First-principles data

| crystal | space group | system | theory | remark | result |
|---|---|---|---|---|---|
| B2O6SnZr | R-3 | - | DFT-HSE06 | - | computed smallest direct band-gap energy Eg,dir 4.69 eV; computed band gap in the presence of spin-orbit coupling 4.57 eV; ρ_calc 4.46 g/cc; decomposition energy (negative if stable) 76 meV atom⁻¹ |
| Zr2TlIn intermetallic | P4/mmm | - | DFT-r2SCAN | - | atomic volume 22.2 Å³ per atom |
| AlGeO3 | P-31m | - | r²SCANh | without LO-TO splitting | highest-frequency Γ mode without LO–TO splitting 839 cm-1 |
| NO3Br | P212121 | - | HSE06+D3 | - | E_f -0.05 eV/atom |
| tin dioxide(011) slab | Fdd2 | - | DFT-r2SCAN | - | surface energy σ 0.38 J/m2 |
| Ba3Ga4O9 | P-1 | - | r²SCAN0 | - | computed smallest direct band-gap energy Eg,dir 5.85 eV; ρ_calc 5.24 g/cc; decomposition energy (negative if stable) -19 meV atom⁻¹ |
| GdAg4Cd intermetallic | F-43m | (100) slab | DFT-r2SCAN | - | surface energy σ 1.08 J/m2 |
| As6Sc8Se | Fm-3m | - | Meep, on r²SCAN | - | wire-grid PER at 193 nm 18.5 dB; wire grid polarizer transmission (193 nm) 27 % |
| Mg3Ga2Se6 | R3 | - | r²SCAN+U with the gap of HSE06, with independent particles | - | film extinction coefficient at 365 nm 0.21; thin-film refractive index (n) at λ = 365 nm 2.75 |
| lanthanum rhodium bromide La4Rh2Br3 | P-3m1 | - | Boltzmann equation in r²SCAN+D4 | without scattering by electrons; metallic, and in good metals electrons carry most of the heat; the lattice part leaves out scattering by electrons, so may be too high | orientation-averaged phonon thermal conductivity at room temperature from r²SCAN Boltzmann transport calculations 1.76 W m-1 K-1; κ_lat along the lowest-conductivity axis (T = 300 K, r2SCAN+rVV10) 0.321 W m-1 K-1; lattice thermal conductivity anisotropy ratio κ_max/κ_min at room temperature (BTE, r2SCAN) 7.73 |
| calcium vanadium oxide Ca2VO3 | P-3m1 | - | DFT-r2SCAN | - | min ω_opt(Γ) 178 cm-1 |
| lithium zinc fluoride Li3ZnF6 | R3 | (01-15) slab | r²SCAN+rVV10 | - | surface energy σ 0.54 J/m2 |
| AsMgPSn | I212121 | - | r²SCANh | - | ion-clamped dielectric constant 8.35; min ω_opt(Γ) 81 cm-1; ω_max(Γ) with LO–TO splitting 374 cm-1 |
| barium iridium oxide Ba5Ir6O18 | Im-3 | - | DFT-r2SCAN | - | net magnetization 0.00 μB/atom |
| cadmium zinc sulfide CdZn2S3 | Cmc21 | - | DD-r²SCANH with spin-orbit coupling | - | energy by which the lowest direct gap exceeds the band gap with the DD-r2SCANH functional 0.00 eV |
| ordered AlSb0.75P0.25 | I-42m | temperature: 300 | Boltzmann equation in PET-MAD, on a structure that the potential relaxed and DFT didn't | - | average lattice thermal conductivity at room temperature from the Boltzmann transport equation with a machine-learned potential 29.08 W m-1 K-1; largest principal value of the lattice thermal conductivity tensor at room temperature (machine learning interatomic potential, phonon BTE) 29.99 W m-1 K-1; LTC in the most thermally resistive direction at room temperature from the phonon Boltzmann equation with MLIP force constants 27.27 W m-1 K-1; κph anisotropy ratio (max/min, 300 K, MLFF + BTE) 1.10; average lattice thermal conductivity without isotope scattering at room temperature from the Boltzmann transport equation with a machine-learned interatomic potential 29.75 W m-1 K-1; mean relative phonon linewidth at room temperature (BTE, machine-learning potential) 0.50 % |
| yttrium germanide Y3Ge2 | P4/mbm | - | optB86b-vdW | - | atomic volume 24.0 Å³ per atom |
| yttrium manganese oxide Y2Mn2O7 | Fd-3m | - | DFT-r2SCAN | - | shear modulus 121 GPa; Young's modulus of elasticity 306 GPa |
| ScHfRuRh | F-43m | (110) surface | DFT-r2SCAN | - | WF 4.16 eV |
| tantalum nickel arsenide Ta2NiAs | P21/m | - | the bands' velocities (r²SCAN, with PBEsol's spin-orbit correction) | - | plasma frequency ωp (r²SCAN, with any spin-orbit correction) 3.27 eV |
| 2H-molybdenum disulfide | - | - | r²SCAN+rVV10 | - | computed smallest direct band-gap energy Eg,dir 1.78 eV |
| Sr3As4 | Fdd2 | - | DFT-r2SCAN | - | lattice thermal conductivity along the a axis at room temperature from the Boltzmann transport equation with r2SCAN 1.73 W m-1 K-1; lattice thermal cond. κ_latt ∥ b (T = 300 K, r2SCAN, Boltzmann eq.) 1.56 W m-1 K-1; c-axis lattice thermal conductivity at room temperature from the Boltzmann transport equation with r2SCAN 1.62 W m-1 K-1; Λ at κ_cum/κL = 0.5 (r2SCAN phonon BTE, 300 K) 28.3 nm; mean κ_lat at room temperature with no phonon–isotope scattering (r2SCAN phonon BTE) 1.64 W m-1 K-1; four-phonon contribution to the total scattering rate of heat-carrying phonons at room temperature (BTE, r2SCAN) 5.1 % |
| gadolinium titanium oxide Gd2TiO5 | Pnma | temperature: 300, mass of: Gd, mass: 61.5 | Boltzmann equation in r²SCAN+U, with Gd's mass set to 61.5 | - | average frequency-normalised phonon broadening at room temperature from Boltzmann transport in r2SCAN+U with a modified mass for one element 1.79 %; κC/(κP + κC) at room temperature (phonon BTE, r2SCAN+U, mass substitution on one element) 7.72 %; proportion of heat-carrying phonon scattering caused by 4-phonon interactions at room temperature (Peierls-Boltzmann equation, r2SCAN with a Hubbard U correction, one element assigned a different mass) 3.3 %; κ-weighted median phonon MFP at room temperature with mass substitution on one element (Boltzmann transport, r2SCAN with Hubbard U) 49.9 nm |
| BrSbSr | C2/m | - | DFT-HSE06 | - | computed E_gap 0.00 eV |